Simulation summary

Formula; Symmetry; System; Method; Result
tetragonal PrAlSn; I41md; +1.5% biaxial strain in the (001) plane; SevenNet-0 (machine-learned potential); "energy relative to the unstrained cell 2.155 meV/atom; mean in-plane stress, positive in tension 0.855 GPa"
Bi2S3; R-3m; +2% uniaxial strain along [11-20], other dimensions held; CHGNet 0.3.0+D3(BJ) (machine-learned potential); "energy relative to the unstrained cell 1.126 meV/atom; uniaxial stress, positive in tension 0.798 GPa"